Computed values

simple cubic germanium in Pm-3m, cubic, neutral O at an interstitial site, 32-atom cell
functional: PBE
largest displacement of a host atom: 0.099 Å

rhombohedral chromium trifluoride in R-3c, rhombohedral, neutral native F interstitial, 32-atom cell
functional: PBEsol
largest displacement of a host atom: 0.486 Å

orthorhombic ordered Zr0.5Ti0.5Si2 in Amm2, orthorhombic, neutral native Zr interstitial, 30-atom cell
functional: PBEsol
largest displacement of a host atom: 3.942 Å

WSSe in P-3m1, neutral Cu interstitial, under +1.5% of biaxial strain in the (0001) plane (on the ordered crystal's own axes), 24-atom cell
functional: PBE+D3(BJ)
largest displacement of a host atom: 0.093 Å

α′-gallium sesquisulfide in Cc, monoclinic, neutral Li at an interstitial site, 30-atom cell
functional: PBE
largest displacement of a host atom: 0.191 Å

tetragonal ordered Si2.5Ge0.5C2 in I-4, tetragonal, neutral H at an interstitial site, 40-atom cell
functional: PBE
largest displacement of a host atom: 0.712 Å

orthorhombic ordered Hf0.75Zr0.25O2 in Amm2, orthorhombic, neutral native Hf interstitial, 24-atom cell
functional: PBE
largest displacement of a host atom: 0.200 Å

hexagonal ordered Ta0.25Nb0.75C in P-6m2, hexagonal, neutral native Nb interstitial, 32-atom cell
functional: PBE
largest displacement of a host atom: 0.162 Å